First-principles data

Within v2-sregTM, fcc Ag is found to have an electronic DOS in a window of about ±0.2 eV centered on the Fermi energy of 0.269 states/eV per atom, a mean carrier speed at the Fermi energy of 14.02 10⁵ m/s, an unscreened plasma energy averaged over polarisation directions of 9.069 eV and a ρ_0λ averaged over transport directions of 8.542 10⁻¹⁶ Ω m². Experimentally, Ag (Fm-3m) has a plasma energy of 9.2 eV (Drude fit with constant interband permittivity).

Within PBEsol+DMFT, tetragonal NbN (I41md, No. 109) (+2.4% equibiaxial strain in (001), other strain components zero) is found to have a largest long-lived d-shell local moment in the paramagnetic state of 0.000 μ_B and an instantaneous d-shell moment (maximum over sites) of 1.576 μ_B.

HfZrCO (P4/mmm) was studied in GGA-PBEsol, where its average volume per atom equals 12.0 A^3/atom.

Within PET-OMAD-S (machine-learned potential), tetragonal Cu2AgZn3 (P4/mmm, No. 123) is found to have a Voigt–Reuss–Hill shear modulus of 29.55 GPa, a Young's modulus (Voigt–Reuss–Hill average) of 81.76 GPa, a C11 of 137.4 GPa, a C12 of 98.84 GPa, a C13 of 115.0 GPa and a C33 of 119.3 GPa.